Calculated properties

Calculations on a (111) film of Ag3Au (about 7 Å thick, with Cd for the outermost Ag) with DFT (PBEsol) yield a work function Φ of 4.3 eV.

With r2SCAN meta-GGA, we obtain for the (010) surface of Ti2HfCN2 in Imm2 (8.7 Å film) a D(E) averaged from about 0.2 eV below to about 0.2 eV above E_F of 0.277 states/eV per atom.

Calculations on Ga2Al4P3Sb3 in No. 6 with PET-OMat-S (machine-learned potential) yield a mean atomic volume of 25 A^3/atom.

Calculations on an isolated sheet of brucite MgH2O2 (1-layer) with r2SCAN+D3(BJ) yield a formation energy of -1.9 eV atom⁻¹.

With DFT (PBE), we obtain for the (100) face of RuNiSi2 in No. 4 (d_slab = 9.1 Å) a work function Φ of 4.5 eV.

Calculations on Sc2TaNbO8 in No. 8 with MACE-MPA-0 (machine-learned potential) (remark: doubtful: the cell and its end members may not have kept one structure) yield a mixing enthalpy with respect to Cmc21 ScTaO4 and Cmc21 ScNbO4 of 3.107 meV per atom.

Calculations on the (100) face of In2NAs in No. 31 (d_slab = 5.8 Å) with DFT (PBE) yield a surface energy per unit area of 0.5 J m-2.

With PET-OMAD-S (machine-learned potential), we obtain for Na3AgLi4S4 in No. 215 an arithmetic mean of the Voigt and Reuss shear moduli of 9.91 GPa, an E_VRH of 27.24 GPa, a maximum zone-centre phonon frequency ω_max of the modelled cell of 347.9 1/cm, a mixing enthalpy with respect to F-43m NaLiS and F-43m AgLiS of 5.387 meV per atom, an isotropic Poisson ratio (VRH) of 0.374 and a polycrystalline longitudinal sound velocity of 4.472 km s⁻¹.